First-principles data

A Si atom (bonded to 2 C and 2 Cl, and to O of the surface) of intact adsorbed SiMe2Cl2 on OH-terminated amorphous HfO₂ (6.7 OH nm⁻²) (surface concentration Γ = 0.84 nm⁻²) was studied in PBEsol ΔSCF on r2SCAN+rVV10 geometries (remark: its lab check passed, but had no case like this; one small patch, and a learned potential made the glass; at best metastable, as a reacted form is lower; a bond of the surface opens), where its EB(Si 2p3/2) (adsorbate-free surface E_vac = 0, calibrated to one experimental line) equals 106.23 eV. Within PBEsol ΔSCF on r2SCAN+rVV10 geometries, a Si atom (in C4H12NSi; bonded to 2 H and N, and to O of the surface) of the adsorbed product of the step SiH2(NEt2)2 → SiH2(NEt2)* + NEt2* on wurtzite (B4) ZnO with a bare (101̄0) surface (surface concentration Γ = 0.75 nm⁻²) (remark: its lab check passed, but had no case like this; the product may have lower forms) is found to have an EB(Si 2p3/2) (adsorbate-free surface E_vac = 0, calibrated to one experimental line) of 106.78 eV. Within HSE06 ΔSCF on r2SCAN+rVV10 geometries, a Si atom (in C5H16NSi2; bonded to N and 2 C, and to N of the surface) of reacted SiMe3(NHSiMe3) (split into C5H16NSi2 (on N and Si) and CH3 (on Si)) on β-Si₃N₄ (0001) surface without adsorbates (surface concentration Γ = 0.67 nm⁻²) (remark: its lab check passed, but had no case like this; the surface is metastable, as it has a lower form; other products may be lower) is found to have an EB(Si 2p3/2) (adsorbate-free surface E_vac = 0, calibrated to one experimental line) of 107.09 eV and a Si 2p3/2 core-level shift with respect to the substrate line of 0.28 eV. A Si atom (bonded to O and 3 C) of intact adsorbed SiMe3(OH) on Ru(0001), with a quarter layer of O in hcp hollows (2×2) (coverage 0.99 per nm²) was studied in r2SCAN ΔSCF on r2SCAN+rVV10 geometries (remark: its lab check passed, but had no case like this; the hole is probably overscreened in this small cell), where its Si 2p3/2 core-level binding energy (CLBE, Fermi-level reference, aligned to one measured peak) equals 101.11 eV. Within RPBE ΔSCF on r2SCAN+rVV10 geometries, a surface Si atom (bonded to 3 Co and 3 Si, and to N of the adsorbate; level with the adsorbate-free surface's top heavy atom) beside intact adsorbed HNEtMe on clean CoSi₂(111) with the surface stacking sequence Si/Co/Si (surface concentration Γ = 0.91 nm⁻²) (remark: its lab check passed, but had no case like this) is found to have a Si 2p3/2 core-level binding energy (CLBE, Fermi-level reference, aligned to one measured peak) of 99.53 eV and a Si 2p3/2 core-level shift with respect to the substrate line of 0.04 eV. Within r2SCAN ΔSCF on r2SCAN+rVV10 geometries, a Si atom (in ClH2Si; bonded to 2 H and Cl, and to O of the surface) of reacted SiH2Cl2 (split into ClH2Si (on La and O) and Cl (on La)) on bare (0001)-oriented slab of hexagonal La₂O₃ (surface concentration Γ = 0.83 nm⁻²) (remark: its lab check passed, but had no case like this; other products may be lower; a little less sure, as it converged slowly) is found to have an EB(Si 2p3/2) (adsorbate-free surface E_vac = 0, calibrated to one experimental line) of 106.46 eV. A Si atom (in C8H23OSb2Si2; bonded to 3 C and Sb; one of 2 alike) of the adsorbed product of the step O-Sb(OEt)2* + Sb(SiMe3)3 → O-Sb(OEt)(Sb(SiMe3)2)* + SiMe3(OEt) (earlier: Sb(OEt)3 binds at O-H and loses OEt as EtOH) on (101) face of alpha-cristobalite SiO₂ carrying 4.9 hydroxyls per square nanometre as single silanols (surface concentration Γ = 0.61 nm⁻²) was studied in r2SCAN ΔSCF on r2SCAN+rVV10 geometries (remark: its lab check passed, but had no case like this; the product may have lower forms; less sure, as electrons probably drifted into a level that the hole pulls down), where its EB(Si 2p3/2) (adsorbate-free surface E_vac = 0, calibrated to one experimental line) equals 105.71 eV, its Si 2p3/2 core-level shift with respect to the substrate line equals -2.94 eV and its relaxation contribution to the Si 2p3/2 chemical shift with respect to the substrate peak equals -1.14 eV. A surface Si atom (bonded to 3 Si, and to Ta of the adsorbate; 0.2 Å below the adsorbate-free surface's top heavy atom) beside intact adsorbed Ta(NtBu)(NEt2)3 on bare Si(100) p(2×2) surface with tilted dimers (surface concentration Γ = 0.42 nm⁻²) was studied in r2SCAN ΔSCF on r2SCAN+rVV10 geometries (remark: its lab check passed, but had no case like this; at best metastable, as a reacted form is lower), where its EB(Si 2p3/2) (adsorbate-free surface E_vac = 0, calibrated to one experimental line) equals 103.59 eV, its Si 2p3/2 core-level shift with respect to the substrate line equals -0.66 eV, its Si 2p3/2 initial-state shift vs. the substrate line equals -0.60 eV and its relaxation contribution to the Si 2p3/2 chemical shift with respect to the substrate peak equals -0.06 eV. A Si atom (in C3H9Si; bonded to 3 C, and to N of the surface) of reacted SiMe3(OMe) (split into C3H9Si (on N) and CH3O (on Ta)) on distorted cubic TaN(100) without adsorbates (surface concentration Γ = 0.65 nm⁻²) was studied in RPBE ΔSCF on r2SCAN+rVV10 geometries (remark: its lab check passed, but had no case like this; the thin slab distorts; the surface is metastable, as it has a lower form; the slab is probably too thin, so it may be 0.4 eV off; other products may be lower), where its Si 2p3/2 core-level binding energy (CLBE, Fermi-level reference, aligned to one measured peak) equals 101.34 eV. Within r2SCAN ΔSCF on r2SCAN+rVV10 geometries, a Si atom (bonded to 2 H, and to 4 Mo of the surface) of intact adsorbed SiH2 on pristine Mo(110) (surface concentration Γ = 0.89 nm⁻²) (remark: its lab check passed, but had no case like this; at best metastable, as a reacted form is lower) is found to have a Si 2p3/2 core-level binding energy (CLBE, Fermi-level reference, aligned to one measured peak) of 99.10 eV. A Si atom (bonded to 4 O, and to Si of the surface) of intact adsorbed Si(OEt)4 on bare C54-TiSi2(001) (coverage 0.64 per nm²) was studied in PBEsol ΔSCF on r2SCAN+rVV10 geometries (remark: its lab check passed, but had no case like this; the thin slab distorts; the surface is metastable, as it has a lower form), where its Si 2p3/2 core-level binding energy (CLBE, Fermi-level reference, aligned to one measured peak) equals 101.53 eV and its Si 2p3/2 core-level shift with respect to the substrate line equals 2.38 eV. Within HSE06 ΔSCF on r2SCAN+rVV10 geometries, a Si atom (in SiH3; bonded to 3 H, and to O and Cu of the surface) of reacted SiH4 (split into SiH3 (on Cu and O) and H (on Cu)) on clean Cu₂O(111) (surface concentration Γ = 0.81 nm⁻²) (remark: its lab check passed, but had no case like this; another termination may be more stable; the surface is metastable, as it has a lower form; includes a rearrangement of the slab; other products may be lower) is found to have an EB(Si 2p3/2) (adsorbate-free surface E_vac = 0, calibrated to one experimental line) of 106.53 eV. A surface Si atom (bonded to 4 Ni and Si, and to Hf and I of the adsorbate; 0.1 Å below the adsorbate-free surface's top heavy atom) beside intact adsorbed HfI4 on bare, unpassivated NiSi(010) (space group No. 62, Pnma setting, b shortest) (surface concentration Γ = 0.89 nm⁻²) was studied in r2SCAN ΔSCF on r2SCAN+rVV10 geometries (remark: its lab check passed, but had no case like this; the thin slab distorts; the surface is metastable, as it has a lower form; partly dissociated, with a bond stretched by over 18%; at best metastable, as a reacted form is lower), where its Si 2p3/2 core-level binding energy (CLBE, Fermi-level reference, aligned to one measured peak) equals 99.32 eV, its Si 2p3/2 core-level shift with respect to the substrate line equals -0.25 eV, its Si 2p3/2 initial-state shift vs. the substrate line equals -0.16 eV and its relaxation contribution to the Si 2p3/2 chemical shift with respect to the substrate peak equals -0.09 eV. A surface Si atom (bonded to 2 Si and Ge, and to F of the adsorbate; 0.5 Å below the adsorbate-free surface's top heavy atom) beside reacted SF6 (split into F3S (on Ge), F (on Ge) and 2 × F (on Si)) on bare Si₀.₅Ge₀.₅(100) in the p(2×2) buckled-dimer reconstruction (surface concentration Γ = 0.82 nm⁻²) was studied in PBEsol ΔSCF on r2SCAN+rVV10 geometries (remark: its lab check passed, but had no case like this; one random arrangement of the alloy; other products may be lower), where its EB(Si 2p3/2) (adsorbate-free surface E_vac = 0, calibrated to one experimental line) equals 105.23 eV and its Si 2p3/2 core-level shift with respect to the substrate line equals 0.94 eV. Within PBEsol ΔSCF on r2SCAN+rVV10 geometries, a Si atom (bonded to 3 O and C) of intact adsorbed (3-aminopropyl)triethoxysilane on pristine Cu(111) (surface concentration Γ = 0.67 nm⁻²) (remark: its lab check passed, but had no case like this; the hole is probably overscreened in this small cell) is found to have a Si 2p3/2 core-level binding energy (CLBE, Fermi-level reference, aligned to one measured peak) of 101.70 eV. A Si atom (bonded to 3 H and N, and to 2 Co of the surface) of intact adsorbed trisilylamine on bare Co(0001) (coverage 1.19 per nm²) was studied in RPBE ΔSCF on r2SCAN+rVV10 geometries (remark: its lab check passed, but had no case like this; at best metastable, as a reacted form is lower), where its Si 2p3/2 core-level binding energy (CLBE, Fermi-level reference, aligned to one measured peak) equals 100.44 eV.